Simulation summary

| formula | space group | system | functional | static dielectric constant | observed |
|---|---|---|---|---|---|
| K$_{2}$LiAlH$_{6}$ | Fm-3m, cubic | (001) plane strained biaxially by +1.6% | PBEsol | 9.5 | - |
| ZnN$_{6}$ | C2, monoclinic | +3% [100] uniaxial strain, lateral dimensions fixed | r2SCAN | 4.8 | - |
| Ba$_{2}$CaO$_{3}$ | C2/c, monoclinic | - | r2SCAN+D4 | 22.4 | - |
| InNbO4 | Pnc2 | -2.4% biaxial strain in the (001) plane | r2SCAN | 17.8 | - |
| cubic spinel germanium nitride | - | uniaxial strain ∥ [111]: +3% | PBEsol | 16.5 | Ge3N4 (phase not stated): static permittivity = 6.5 (film) |
| KScO$_{2}$ | P6$_{3}$/mmc, hexagonal | using the KLuO$_{2}$ cell parameters | PBEsol | 36.7 | - |
| PtSiS | Pca2$_{1}$, orthorhombic | under 5 GPa | r2SCAN | 17.2 | - |
| Al$_{2}$SiO$_{5}$ | Cmcm, orthorhombic | - | r2SCAN+D3(BJ) | 11.0 | Al2SiO5 (sillimanite, Pnma): static permittivity = 9.3 |
| Cs3Rb2CuSb2 | R-3m | - | r2SCAN | 12.6 | - |
| LiAl2BiO6 | R3 | - | r2SCAN+D3(BJ) | 12.1 | - |
| Ba3Sn2O7 | Cmmm | +2% biaxial strain in the (001) plane, other dimensions held | r2SCAN | 23.9 | - |
| RbMgInBr6 | P312 | - | PBEsol | 6.6 | - |